First-principles data

PBE run on orthorhombic La-Pt compound LaPt (Pnma) finished: magnetization M = 0.00 μ_B/atom
r2SCAN+U run on orthorhombic potassium iron oxide KFeO2 (C222) finished: magnetization M = 0.00 μ_B/atom
r2SCAN+D4 run on SbPO3F4 (P3m1) finished: magnetization M = 0.00 μ_B/atom
r2SCAN+U+rVV10 run on monoclinic lithium manganese oxide LiMnO2 (P2_1/m) finished: magnetization M = 0.00 μ_B/atom
r2SCAN+rVV10 run on hexagonal lithium zinc indium silicide Li3ZnInSi2 (P6_3mc) finished: magnetization M = 0.00 μ_B/atom
r2SCAN+rVV10 run on Ag2S3O10 (C2) finished: magnetization M = 0.00 μ_B/atom
r2SCAN run on orthorhombic tantalum palladium boride TaPdB (Cmcm) finished: magnetization M = 0.00 μ_B/atom
r2SCAN run on tetragonal potassium lithium aluminum fluoride K2LiAlF6 (P4/mmm) finished: magnetization M = 0.00 μ_B/atom
r2SCAN run on cubic rubidium manganese bromide RbMnBr3 (Pm-3m) finished: magnetization M = 0.00 μ_B/atom
r2SCAN run on hexagonal Hf-Pt-Al compound HfPtAl (P-62m) finished: magnetization M = 0.00 μ_B/atom
PBEsol run on Bi2Ru2O7 (Fd-3m) finished: magnetization M = 0.00 μ_B/atom
vdW-DF3-opt2 run on Bi2S2BrCl (Pmm2) finished: magnetization M = 0.00 μ_B/atom
PBE run on C14 Cr2Zr (P6_3/mmc) finished: magnetization M = 0.00 μ_B/atom
HSE06 run on CaThF6 (P-6m2) finished: magnetization M = 0.00 μ_B/atom
r2SCAN+rVV10 run on tetragonal Br4STl6 (P4/mnc) finished: magnetization M = 0.00 μ_B/atom
PBE run on EuRe2B6 (Immm) finished: magnetization M = 0.71 μ_B/atom
r2SCAN run on EuTa2O6 (P-31m) finished: magnetization M = 0.78 μ_B/atom
r2SCAN run on hexagonal As3HMn2Sr3 (P-62m) finished: magnetization M = 0.00 μ_B/atom
r2SCAN run on Mn2Co2N (P4/mmm) finished: magnetization M = 2.07 μ_B/atom
r2SCAN run on monoclinic potassium gadolinium iridium oxide K3Gd2Ir2O8 (P2) finished: magnetization M = 0.87 μ_B/atom
r2SCAN run on monoclinic lithium manganese chloride Li2MnCl4 (C2/m) finished: magnetization M = 0.00 μ_B/atom
r2SCAN run on orthorhombic barium magnesium silicide BaMgSi (Cmc2_1) finished: magnetization M = 0.00 μ_B/atom
r2SCAN run on FeWN2 (P63/mmc) finished: magnetization M = 0.00 μ_B/atom
r2SCAN+rVV10 run on TlNbF6 (R-3) finished: magnetization M = 0.00 μ_B/atom
PBE run on hexagonal Li-Mg compound Li2Mg (P6/mmm) finished: magnetization M = 0.00 μ_B/atom
r2SCAN+rVV10 run on orthorhombic GeSiY (Cmcm) finished: magnetization M = 0.00 μ_B/atom
r2SCAN run on tetragonal Ag-Au-In-Pb compound Ag2AuIn4Pb2 (I4/mmm) finished: magnetization M = 0.00 μ_B/atom
PBE run on triclinic lithium magnesium tantalum oxide Li3MgTaO5 (P-1) finished: magnetization M = 0.00 μ_B/atom
r2SCAN run on monoclinic AsRuTe (P2_1/c) finished: magnetization M = 0.00 μ_B/atom
r2SCAN run on rhombohedral beryllium titanium nitride Be4Ti2N5 (R-3m) finished: magnetization M = 0.00 μ_B/atom
r2SCAN run on tetragonal iron nitride Fe8N7 (P-42m) finished: magnetization M = 0.00 μ_B/atom
HSE06 run on orthorhombic lutetium mercury fluoride Lu2HgF8 (Cmcm) finished: magnetization M = 0.00 μ_B/atom